First-principles data

[SG4] K2NiF4-type Rb2ZnF4 [I4/mmm]: electron band mass = 0.50 mₑ
[PBEsol+SOC] AlFeNi5 [P4/mmm] (remark: not the ground state): DOS within ~0.4 eV of E_F = 1.203 states/eV per atom, highest spin moment of any atom = 2.688 Bohr magnetons, magnitude of the largest atomic orbital magnetic moment = 0.064 Bohr magnetons
[PET-MAD-S 1.6 (machine-learned potential)] Al4As5In2Sb [P3m1]: C44 = 26.18 GPa, Voigt-Reuss-Hill Poisson ratio ν_VRH = 0.279, empirically predicted hardness H_V = 4.756 GPa, polycrystalline P-wave velocity = 4.795 km s⁻¹, isotropic aggregate V_S = 2.653 km s⁻¹, Debye temperature from elastic constants = 297.9 K
[r²SCAN-L] CLa3P [Cmcm] (remark: doubtful: it includes the strain energy of another functional's geometry): formation enthalpy = -0.76 eV atom⁻¹
[PET-OMat-S+D3(BJ) (machine-learned potential)] Ga4SSe3 [P1], Cm order with 39% unlike pairs: atomic volume = 23.7 Å³/atom
[PET-OMat-S (machine-learned potential)] VMo7 [P4/mmm]: K_0 = 243 GPa
[RPA@r²SCAN] CaF6Mn [C2/m]: formation enthalpy = -3.08 eV atom⁻¹
[DFT-PBEsol] FeCo2Ga4 [I4/mmm], +1.2% biaxial strain in the (001) plane: magnetic moment per atom = 0.00 μB per atom
[DFT-PBEsol] Pb2V [Fddd], on the lattice of TaPb2: DOS within ~0.4 eV of E_F = 0.909 states/eV per atom, spin polarization ratio near the Fermi energy = 2.99 %, highest spin moment of any atom = 0.115 Bohr magnetons
[DFT-r2SCAN] Al3Nb4 [I4/mmm], -3% biaxial strain in the (001) plane: ε_⊥ (normal to the (001) plane) = 2.560 %
[TASK] Al2Ga3N6Y [C222]: theoretical direct band gap = 3.757 eV
[MACE-MPA-0 (machine-learned potential)] Co2GeLa2 [R-3m]: atomic volume = 23.6 Å³/atom